DFT results

crystal & symmetry & system & method & remark & result \\
\hline
Ge3F8 & P2_1/c, #14 & germanium-site vacancy, site 4e at 0.37 0.09 0.33, in the growth that favours it most & r2SCAN+rVV10 with HSE06 band edges & further charges may be stable & defect formation energy E^f for a mid-gap Fermi level 0.45 eV \\
BaMg5Bi4 & P-3m1, #164 & aluminum at the magnesium position, site 2d at 1/3 2/3 0.2, in the growth that favours it most & r2SCAN+rVV10 with HSE06 band edges & - & defect formation energy E^f for a mid-gap Fermi level 0.37 eV \\
beta-gallium oxide & - & defect pair of interstitial hydrogen and nitrogen at the oxygen position & HSE & shallow levels aren't counted & lowest stable charge state 0 e \\
monoclinic hafnium oxide & P2_1/c, #14 & defect pair of tin at the hafnium position and aluminum at the hafnium position & PBE0 & the host may rearrange around Al_Hf–Sn_Hf(+1) & (+/0) level relative to the valence band maximum 0.95 eV \\
C8H6CdCl2N4 & Cmcm, #63 & - & r2SCAN+rVV10 & - & formation energy relative to the convex hull 308 meV atom⁻¹; cohesive energy (E_coh) 4.79 eV per atom; density ρ 2.26 g/cc \\
Cd2ZnSe2S & Cmc2_1, #36 & fluorine at the sulfur position & HSE & further charges may be stable & (+/−) level relative to the valence band maximum 1.97 eV; (+/−) level's depth below the conduction band minimum 0.06 eV \\
Be2GeSiP4 & I-4, #82 & - & r²SCAN & - & formation energy relative to the convex hull 0.0 meV atom⁻¹; cohesive energy (E_coh) 4.11 eV per atom; density ρ 2.95 g/cc \\
InAlN2 & Pmc2_1, #26 & nitrogen-site vacancy, site 2a at 0 0.19 0.59 & r2SCAN with HSE06 band edges & further charges may be stable & zero-phonon transition energy for electron capture by the q = +2 defect 2.13 eV; Franck–Condon relaxation energy on electron trapping by the +2 charge state 0.78 eV; mean phonon energy E_ph for capture of an electron by the +2 charge state 39 meV; lower bound on the electron–phonon coupling strength (Huang–Rhys S) for electron capture at defect charge +2 19.9; classical ΔE_b for nonradiative electron capture at charge +2 0.59 eV; photoluminescence peak energy for radiative recombination of a conduction-band electron with the defect in charge state +2 1.36 eV \\
skutterudite CoAs3 & Im-3 & - & r2SCAN with HSE06 band edges & - & p-type Fermi-level pinning energy relative to the valence band maximum -1.28 eV; n-type pinning energy below the conduction band minimum -0.66 eV \\
NaVO2F2 & P21 & Mo on V's site & HSE & further charges may be stable & (+/0) level relative to the valence band maximum 2.67 eV; donor ionization energy (+/0) 1.19 eV \\
SrBe2N2 & I4/mcm, #140 & lithium at the beryllium position & r2SCAN with HSE06 band edges & further charges may be stable & full width at half maximum of the emission band at room temperature for electron capture at charge 0 0.52 eV \\
Zr2Te(001) & C2/m, #12 & top layer Zr, then Te & r2SCAN+rVV10 & - & direction-averaged surface stress (tensile positive) 0.1 N/m \\